{"compound": "cleavage of the Sn–O bond by aqueous F⁻ in the Sn(OH)3-OSn(OH)3 cluster model of SnO2", "system": "1 further explicit water, etchant at 1 mol/L, a path on which the metal first binds the new group", "method": "LC-ωPBE-D3(BJ)/SMD//B3LYP-D4", "remark": "this method missed its lab check; in ωB97M-V/SMD it lies below a neighboring minimum, so is no barrier from that side; includes the metal's uptake of water; the metal may hold too few waters; with so few waters the separated reactants lie too high, so the etchant seems too reactive; forms with a further bridge, which can be much lower, were left out", "Gibbs free energy difference ΔG at 25 °C of transition state 1 (Sn-F formation accompanied by H transfer) with respect to the sum of the isolated reactants [kJ/mol]": -44.3}
{"compound": "wurtzite AlN", "space_group": "P63mc", "system": "substitutional Cl impurity at the N site (ClN), charge +1, spin 1/2, about Cs symmetry, nucleus: Al with 4 N at 1.86 to 1.90 Å, 4.91 Å from the atom with the most spin, mean of 2 alike", "method": "r2SCAN on HSE06 geometries", "remark": "the isotropic part lacks core polarization", "²⁷Al isotropic hyperfine coupling constant [MHz]": 37.5, "²⁷Al dipolar hyperfine coupling b (A∥ = a_iso + 2b) [MHz]": 1.59}